DFT results

Task: estimate the PBEsol + transition-state theory with r²SCAN vibrations result for the Al vacancy on the Al/Cu-terminated (20-1) surface of C2/m CuAl (ideal cut, cell with β = 125°) (remark: the same calculation in r2SCAN missed its lab check on pure metals' adatoms; a lower form of the defect may exist; another, rearranged cut of this plane is lower; this ideal face wouldn't be stable in equilibrium).
Answer: log10 of the defect's own diffusion coefficient in cm²/s at 300 °C (across [0-10]) -8.7, log10 of the surface mass-transport diffusivity δD in cm³/s at 100 °C (across [0-10], stoichiometric crystal) -34.4, log10 of the surface mass-transport diffusivity δD in cm³/s at 300 °C (across [0-10], stoichiometric crystal) -25.3 and log10 of the surface mass-transport diffusivity δD in cm³/s at 400 °C (across [0-10], stoichiometric crystal) -22.8

Task: estimate the r²SCAN with semicore states result for the 24 Zn atoms in a-InGaZnO4 cooled at a rate of 3 × 10¹² K/s (defect-free, quenched sample 7) (remark: such values missed their lab check; a learned potential made the glass).
Answer: mean size of the quadrupole coupling C_Q of ⁶⁷Zn (over all) 21.9 MHz, mean size of the quadrupole coupling C_Q of ⁶⁷Zn (over the 21 bonded to 4 O) 22.8 MHz and mean size of the quadrupole coupling C_Q of ⁶⁷Zn (over the 3 bonded to 5 O) 15.6 MHz

Q: What does r²SCAN give for Ag on W's site in amorphous W2N (mean over sites) (remark: a learned potential made the glass)?
A: The Bader charge of Ag is -0.47 e, the Bader volume of Ag is 16.3 Å³, the magnetic moment of Ag is 0.0 μB and the distance from Ag to its nearest atom is 2.54 Å.

Q: What does r²SCAN give for interstitial Ta in 4H-SiC [P63mc] (in its lowest form at each charge) (remark: not checked against measurements)?
A: The relaxation volume (charge +3, Fermi level at the valence band top) is 18.8 Å³, the relaxation volume (charge +3, Fermi level at the conduction band bottom) is 19.8 Å³, the slope of the formation energy with tensile biaxial strain in the (001) plane (charge +3, Fermi level at the valence band top) is -490 meV/%, the slope of the formation energy with tensile strain under uniaxial stress along [100] (charge +3, Fermi level at the valence band top, minimum over orientations) is -210 meV/% and the slope of the formation energy with tensile strain under uniaxial stress along [100] (charge +3, Fermi level at the valence band top, maximum over orientations) is -189 meV/%.